Calculated properties

When In2Bi (space group P-6m2) is calculated with DFT (r2SCAN), the density of states within about 0.2 eV of the Fermi level is 0.433 states/eV per atom and the mean Fermi velocity is 10.61 10⁵ m/s.
We ran DFT (r2SCAN) on the (010) face of CoWP (space group Pnma) (d_slab = 3.8 Å) and found that its density of states within about 0.2 eV of the Fermi level is 0.902 states/eV per atom.